r²SCAN+rVV10 run on Al(110)/Sr2Nb2O7(010) stack finished: shortest interatomic distance across the interface = 1.79 angstrom, interface dipole = 0.738 eV